| compound | case | method | remark | activation energy E_a [eV] | reverse activation energy relative to the adsorbed products [eV] |
|---|---|---|---|---|---|
| α-cristobalite SiO2(101) with 4.9 single silanols per nm² | reaction O-H* + O-AlMe2* → (O)2AlMe* + CH4 (later ligand exchange; following O-H* + AlMe3 → O-AlMe2* + CH4; the grafted Al is bonded to one O and one OH of the surface), 1.63 nm² cell | r2SCAN+rVV10 | this method missed its lab check on barriers | 0.58 | 1.48 |